| compound | symmetry | method | result |
|---|---|---|---|
| CoIr | C2/m | r2SCAN | ρλ figure of merit along the worst transport axis 15.4 ×10⁻¹⁶ Ω m² |
| Ca2Ru7O18 | P-1 | r2SCAN | conduction-band density-of-states effective mass 4.9 m0; conduction band effective density of states Nc at 300 K 2.7e+20 cm⁻³; energy offset of the next same-spin conduction band 0.00 eV; mh 5.0 m0; hole density-of-states effective mass 7.1 m0; effective density of states at the valence band edge at 300 K 4.7e+20 cm⁻³ |
| AgHg2I | R3m | HSE06 | computed Eg^dir 0.72 eV; computed electronic band gap Eg with SOC included 0.39 eV; computed minimum direct band gap with spin-orbit coupling 0.68 eV |
| C18H6Mg3O12 | R-3 | r²SCAN+rVV10 | heat of formation -0.94 eV atom⁻¹ |
| C12H14Br2I4N2Pb | P2_1/c | r²SCAN+rVV10 | average atomic basin volume of nitrogen from Bader analysis 13.6 Å³; average atomic basin volume of hydrogen from Bader analysis 5.1 Å³; average atomic basin volume of lead from Bader analysis 26.4 Å³; average atomic basin volume of carbon from Bader analysis 11.3 Å³; average atomic basin volume of iodine from Bader analysis 53.1 Å³; average atomic basin volume of bromine from Bader analysis 37.2 Å³ |
| Ti3RhN | Cmcm | r2SCAN | V/N 13.4 Å³/atom |
| CaAu6Ga3 | P1 | r2SCAN | ⟨q_Bader⟩(Ca) 1.50 e; ⟨q_Bader⟩(Au) -0.58 e; ⟨q_Bader⟩(Ga) 0.66 e |
| Ba2PtAuZn6 | Fm-3m | r2SCAN | reflectivity at 450 nm 56 %; reflectivity at 550 nm 50 %; reflectivity at 633 nm 47 %; reflectivity at 650 nm 46 % |
| ordered Ge0.25Si0.75 | P-4m2 | r2SCAN | G-modulus 66.2 GPa; Young's modulus (Y) 160 GPa; Poisson's ratio ν 0.21; ρ 3.14 g/cm³; bulk modulus −V(∂P/∂V) 90.8 GPa; universal anisotropic index 0.24 |
| Rb2CrF5 | Pnma | r²SCAN+U | elastic stiffness C11 59.9 GPa; elastic stiffness C12 23.0 GPa; elastic stiffness C13 21.2 GPa; elastic stiffness C22 86.7 GPa; elastic stiffness C23 26.7 GPa; elastic stiffness C33 64.6 GPa |
| K2CdAu4S4 | Ibam | r²SCAN shifted to the HSE06 gap | RI at 589 nm (along a) 2.59; real part of the refractive index for E ∥ b at 589 nm 2.52; real part of the refractive index for E ∥ c at 589 nm 2.47 |
| LaFe4Ge6 | I-42m | r2SCAN | average atomic basin volume of lanthanum from Bader analysis 19.9 Å³; average atomic basin volume of iron from Bader analysis 12.1 Å³; average atomic basin volume of germanium from Bader analysis 18.1 Å³ |
| La6SnO12 | P-1 | r2SCAN | B/G ratio 2.52; longitudinal sound velocity 5.64 km/s; shear wave velocity 2.88 km/s; average sound velocity 3.22 km/s; Debye temperature 378 K; minimal lattice thermal conductivity (k_min) 0.99 W/mK |
| MgAgAuAl | F-43m | r2SCAN | Ag 4d PDOS at EF (states/eV/Ag atom) 0.037; Au 5d PDOS at EF (states/eV/Au atom) 0.059; Al 3p PDOS at EF (states/eV/Al atom) 0.39 |
| Cs2CeCl8 | C2/m | r²SCAN+rVV10 | occupied Cl 3p band center relative to the valence band maximum -1.25 eV |
| Ti2InC | R3m | r2SCAN | 3d orbital population per Ti atom (occupied states) 2.8; occupied Ti 3d band center relative to the Fermi level -2.24 eV; 5s orbital population per In atom (occupied states) 1.2; occupied In 5s band center relative to the Fermi level -5.47 eV; 5p orbital population per In atom (occupied states) 2.3; occupied In 5p band center relative to the Fermi level -2.91 eV |
| Cs2PuO4 | I4/mmm | r²SCAN+U | computed band-gap energy 1.17 eV |
| CeRh2Si | Cmcm | r2SCAN | heat of formation -1.06 eV atom⁻¹ |
| V6O5F19 | P1 | r²SCAN+U+rVV10 | heat of formation -2.73 eV atom⁻¹ |
| Hf3Te4 | C2/m | r²SCAN+rVV10 | ⟨q_Bader⟩(Hf) 1.45 e; ⟨q_Bader⟩(Te) -1.09 e |
| RhIrPt2 | P4mm | r2SCAN | bulk elastic modulus 296 GPa |
| Ca3Cu2O4Br2 | I4/mmm | r²SCAN+rVV10 | G-modulus 40.4 GPa; Young's modulus (Y) 98.3 GPa; Poisson's ratio ν 0.22; ρ 4.54 g/cm³; bulk modulus −V(∂P/∂V) 35.5 GPa; universal anisotropic index 3.9 |
| La2Pd3PtIn2 | P3m1 | r2SCAN | volume-normalised absorption cross-section of a small spherical particle in water over 400–700 nm 24 μm²/μm³; volume-normalised absorption cross-section of a small spherical particle in water over 700–1350 nm 5.7 μm²/μm³ |
| Cu2HgI3Br | Cm | r²SCAN+rVV10 | V/N 31.1 Å³/atom |
| Mg3Au4In | P4/mmm | r2SCAN | V/N 18.1 Å³/atom |
| NaBiHgCl6 | P-31c | r²SCAN+rVV10 | 6s orbital population per Bi atom (occupied states) 2.0; occupied Bi 6s band center relative to the valence band maximum -8.68 eV; 6p orbital population per Bi atom (occupied states) 1.8; 5d orbital population per Hg atom (occupied states) 10; occupied Hg 5d band center relative to the valence band maximum -5.11 eV; 3p orbital population per Cl atom (occupied states) 5.5 |
| CsK2CdCl5 | Immm | r²SCAN+rVV10 | abs(CQ) for K 1.85 MHz; highest NQR transition frequency for K 0.937 MHz; electric field gradient Vzz at Cd -1.09 ×10²¹ V/m²; quadrupole asymmetry parameter for cadmium 0.83 |
| MgIrBr6 | C2/m | r²SCAN+rVV10 | ⟨q_Bader⟩(Mg) 1.71 e; ⟨q_Bader⟩(Ir) 0.79 e; ⟨q_Bader⟩(Br) -0.42 e |
| CuAuAl2S4 | I-42m | r2SCAN | ⟨q_Bader⟩(Cu) 0.54 e; ⟨q_Bader⟩(Au) 0.16 e; ⟨q_Bader⟩(Al) 2.33 e; ⟨q_Bader⟩(S) -1.34 e |
| Na4Sc3PaTe8 | R-3m | r²SCAN+rVV10 | dNN(Sc–Te) 2.96 Å; dNN(Pa–Te) 3.08 Å; dNN(Na–Te) 3.10 Å |
| Zr5Bi3N | P6_3/mcm | r2SCAN | volume-normalised absorption cross-section of a small spherical particle in water over 400–700 nm 15 μm²/μm³; volume-normalised absorption cross-section of a small spherical particle in water over 700–1350 nm 4.6 μm²/μm³ |
| C16H15NO4S | P-1 | r²SCAN+rVV10 | abs(CQ) for S 31.5 MHz; highest NQR transition frequency for S 16.0 MHz |